PET-OMat-S+D3(BJ) (machine-learned potential) predicts that AlB3N4 [#44] has a volume of 10.6 Å³/atom. DFT (PBEsol) predicts that Pt6Ge2Si [#174] has a lattice constant a of 6.660 Å, a lattice constant c of 3.506 Å, a density of 16.57 g/cm³ and a mean distance to the nearest neighbour of 2.462 Å. r2SCAN+rVV10 predicts that InScAsCl [#160] (4 GPa) has a volume of 25.7 Å³/atom. DFT (PBE) predicts that Ti2Ga [#194] has a computed band gap of 0.00 eV.